Computed values

Calculations on MgAl$_{2}$H$_{8}$ (#12) with G0W0@r²SCAN, before the exciton yield a calculated fundamental gap from G0W0 without electron–hole interaction of 5.63 eV. Calculations on Cs$_{2}$CaSnCl$_{6}$ (#225) with G0W0@r²SCAN, before the exciton yield a calculated fundamental gap from G0W0 without electron–hole interaction of 5.81 eV. Calculations on Cs$_{2}$Zn$_{3}$Nb$_{2}$S$_{9}$ (#1) with G0W0@r²SCAN, before the exciton yield a calculated fundamental gap from G0W0 without electron–hole interaction of 3.49 eV. With G0W0@r²SCAN, before the exciton, we obtain for K$_{3}$VO$_{4}$ (#11) a calculated fundamental gap from G0W0 without electron–hole interaction of 6.81 eV.